Q: What does DFT-PBE give for Bi_Sn in Pb2SnO4 (lead-tin yellow type I) (P4_2/mbc, no. 135) (1/4 substitution)?
A: The a-axis length is 8.990 Å, the c is 6.586 Å, the average distance from the dopant site to its 6 nearest neighbors is 2.268 Å and the relative change in volume per atom is 3.125 %.

Q: What does DFT-PBEsol give for Ni_Si in Co3Ti3GeSi2 (P31m, no. 157) (1/6 substitution)?
A: The a-axis length is 6.046 Å, the c is 3.639 Å, the average distance from the dopant site to its 9 nearest neighbors is 2.444 Å and the relative change in volume per atom is -0.262 %.

Q: What does DFT (r2SCAN) give for Ge_Sb in ordered AlAs0.5Sb0.5 (R3m, no. 160) (1/7 substitution)?
A: The a-axis length is 4.149 Å, the c is 20.64 Å, the average distance from the dopant site to its 4 nearest neighbors is 2.447 Å and the relative change in volume per atom is -1.823 %.

Task: estimate the PBE+D3(BJ) result for Bi substituting for Sn in ZrSnSe4 (P2/m) (1 in 4).
Answer: a-axis length 5.940 Å, b 3.797 Å, c 6.782 Å, average distance from the dopant site to its 6 nearest neighbors 2.892 Å and relative change in volume per atom 1.331 %

Task: estimate the DFT-PBE result for Ti substituting for Hf in rock-salt HfC (Fm-3m) (1 in 16).
Answer: a-axis length 4.631 Å, average distance from the dopant site to its 6 nearest neighbors 2.280 Å and relative change in volume per atom -1.044 %

Q: What does DFT-PBEsol give for B2AsSb (P-4m2)?
A: The a-axis length is 3.535 Å, the c is 5.023 Å, the theoretical density is 5.775 g cm⁻³, the mean nearest-neighbour (NN) spacing is 2.141 Å and the average distance d_avg from As to the 4 nearest atoms is 2.112 Å.

Experimentally, BaZrO3 (Pm-3m) has a = 4.19 Å and a density of 6.26 g/cm³ (cubic, theoretical (X-ray) density).
Q: What does DFT-PBE give for cubic perovskite barium zirconate?
A: The a-axis length is 4.230 Å, the theoretical density is 6.067 g cm⁻³, the mean nearest-neighbour (NN) spacing is 2.290 Å and the average distance d_avg from Zr to the 6 nearest atoms is 2.115 Å.

Q: What does PBE+D3(BJ) give for Sb2SSeI2 (Pmn2_1, no. 31)?
A: The a-axis length is 4.082 Å, the b is 8.548 Å and the c is 10.25 Å.